Simulation summary

crystal, system, functional, remark, core-level Hf 4f7/2 binding-energy shift (relative to the substrate's own line) [eV], initial-state part of the Hf 4f7/2 shift (relative to the substrate's own line) [eV], final-state (screening) part of the Hf 4f7/2 shift (relative to the substrate's own line) [eV]
amorphous HfO2 with 6.7 F per nm², surface Hf atom (bonded to 3 O and 4 F; 2.7 Å below the surface's top heavy atom), r2SCAN ΔSCF on r2SCAN+rVV10 geometries, "its lab check passed, but had no case like this; one small patch, and a learned potential made the glass; the surface is metastable, as it has a lower form; less sure for a transition metal in a compound", 0.98, 0.74, 0.24